Calculated properties

Task: estimate the BEEF-vdW on rescaled rev-vdW-DF2 geometries result for atomic nitrogen incorporated interstitially just below the (110)-oriented Mo surface (most favorable subsurface site in the 2.15–4.3 Å depth range for the most weakly adsorbed atom at a coverage of 10.7 N atoms per nm² (6 per supercell), the rest left on the surface) (remark: the same calculation in rev-vdW-DF2 missed its lab check on pure metals; a whole plane shifted sideways, so it may depend on the slab's size).
Answer: energy relative to N on the surface 0.65 eV

Q: What does CCSD(T)//ωB97X-D3(BJ) give for gaseous CoCp(CO)2 (name: dicarbonyl(cyclopentadienyl)cobalt)?
A: The vertical ionization energy is 7.90 eV.